Formula  Space group  System  Functional  Remark  Result
InP  -  interstitial carbon  r²SCAN+rVV10  -  C binding energy (one added atom) -4.54 eV; relaxation volume Ω_rel of an interstitial carbon atom 15.6 Å3; change in the cell's net magnetic moment due to a single carbon interstitial 2 Bohr magnetons
Hf₃N  R3̄c  interstitial carbon  r²SCAN  -  C binding energy (one added atom) 1.53 eV; relaxation volume Ω_rel of an interstitial carbon atom 3.0 Å3; change in the cell's net magnetic moment due to a single carbon interstitial 0.00 Bohr magnetons
Co₃Ni  P6₃/mmc  interstitial carbon  r²SCAN  -  C binding energy (one added atom) -1.34 eV; relaxation volume Ω_rel of an interstitial carbon atom 8.2 Å3; change in the cell's net magnetic moment due to a single carbon interstitial 0.43 Bohr magnetons
RbPrB12  Fm-3m  interstitial C  r²SCAN  4f moments left out  C binding energy (one added atom) -3.39 eV; relaxation volume Ω_rel of an interstitial carbon atom 8.2 Å3; change in the cell's net magnetic moment due to a single carbon interstitial 0.00 Bohr magnetons
TiV₂C₂  Immm  carbon self-interstitial  r²SCAN  -  C binding energy (one added atom) 0.94 eV; relaxation volume Ω_rel of an interstitial carbon atom -0.5 Å3; change in the cell's net magnetic moment due to a single carbon interstitial 0.00 Bohr magnetons
Ta₃Ga₂N  P4₁32  interstitial carbon  r²SCAN  -  C binding energy (one added atom) -3.10 eV; relaxation volume Ω_rel of an interstitial carbon atom 9.8 Å3; change in the cell's net magnetic moment due to a single carbon interstitial 0.00 Bohr magnetons
TaW  Fd3̄m  interstitial carbon  r²SCAN  sensitive to the k-mesh  C binding energy (one added atom) -0.09 eV
Zr₇N₈  P1̄  interstitial carbon  r²SCAN  -  C binding energy (one added atom) -3.37 eV; relaxation volume Ω_rel of an interstitial carbon atom 7.3 Å3; change in the cell's net magnetic moment due to a single carbon interstitial 0.00 Bohr magnetons
Sr₂AuGe₂  C2/m  interstitial carbon  r²SCAN  with the framework broken  C binding energy (one added atom) -1.47 eV